We ran r2SCAN+D4 on the (11-20) Ga3AsSb2 surface (P3m1) (t_film = 8.6 Å) (remark: doubtful: it includes the strain energy of another functional's geometry) and found that its surface energy per unit area is 0.65 J/m^2.
When the (0 0 1) NaBiSe2 surface (Fd-3m) (t_film = 9.1 Å) is calculated with DFT (PBE), the E_vac − E_CBM is 3.56 eV.
We ran HSE06@PBE on neutral Al on the In site (site 1 of 3) in ordered In1.5Al0.5O3 (R3) (40-atom simulation cell) and found that its calculated largest energy gap near the Fermi level is 3.522 eV and its calculated energy of the lowest unoccupied state relative to the highest occupied state is 3.522 eV.
We ran DFT (PBEsol) on YVAl6 (I4mm) and found that its heat of formation is -0.28 eV atom⁻¹.
We ran DFT (PBE) on Co3RuSi8 (Pm-3m) and found that its density is 5.180 g cm⁻³, its mean nearest-neighbor separation is 2.340 Å, its a is 5.441 Å and its average distance d_avg from Co to the 8 nearest atoms is 2.332 Å.
When Hf2N2O (I4/mmm) is calculated with TPSS, the calculated smallest direct gap is 2.315 eV.
When the (001) surface of OsSbS (P21/c) (8.7 Å film) is calculated with HSE06 hybrid DFT, the work function is 4.80 eV.
When the (0 1 0) VMnAlB2 surface (Amm2) (t_film = 8.7 Å) is calculated with DFT (PBE) (remark: doubtful), the work function is 4.33 eV.
When MgBe3O4 (Cm) is calculated with HSE06@PBE, the calculated electronic band gap is 7.28 eV.
When the (110) surface of SnPtTe4 (Imma) (11.4 Å film) is calculated with r2SCAN meta-GGA, the ionization potential (IP) is 4.98 eV.
We ran DFT (PBEsol) on the (0 1 0) RuCuBC surface (Amm2) (t_film = 5.3 Å) and found that its work function is 5.06 eV.
When Mo2S3Se (Cm) is calculated with PET-MAD-S 1.6 (machine-learned potential) (remark: doubtful: it includes the strain energy of another functional's geometry), the heat of formation is -0.94 eV atom⁻¹.
When PbZnS2 (R3m) is calculated with PET-MAD-S 1.6 (machine-learned potential), the atomic volume is 24.3 Å3/atom.
When the (10-10) surface of TaMoN2 (P-3m1) (5.0 Å film) is calculated with PET-OMAD-S (machine-learned potential), the surface energy per unit area is 1.92 J/m^2.
When the (11-20) O3-NaCoO2 surface (t_film = 4.3 Å) is calculated with PBE+U, the ionization potential (IP) is 3.32 eV.
We ran DFT (PBEsol) on ordered CdS0.5Se0.5 (P4/mmm) and found that its a is 3.899 Å and its lattice constant c is 5.522 Å.